DFT results

Formula & System & Functional & Remark & Vertical level above valence band of orthorhombic Hf0.5Zr0.5O2 (charge -1 to -2) [eV] & E_rel (q: -1 → -2, after the vertical transition) [eV] & Vertical level above valence band of orthorhombic Hf0.5Zr0.5O2 (charge -2 to -1) [eV] & E_rel (q: -2 → -1, after the vertical transition) [eV] & Configuration-coordinate difference ΔQ between the -1 and -2 charge states [amu^½ Å] \\
\hline
vacant O site near the interface of orthorhombic-phase Hf0.5Zr0.5O2(100) on amorphous SiO2 & site 4.5 Å inside orthorhombic Hf0.5Zr0.5O2, counted from interface 2, coordinated to 1 Hf and 2 Zr & HSE06 & one site in one model; a metastable level; this method missed its lab check & 5.85 & 0.76 & 4.26 & 0.84 & 3.3 \\